Computed values

BAs (F-43m) with O on 6.25% of the As sites (2.3×10²¹ cm⁻³), periodic array of neutral dopants, at the undoped r2SCAN lattice, site symmetry mm2, no spin-orbit coupling; HSE06 on r2SCAN geometries (remark: not checked against measurements); theoretical intrinsic band gap of the host material: 1.825 eV; theoretical lowest unoccupied minus highest occupied band energy in the doped supercell over the k-point set: 0.442 eV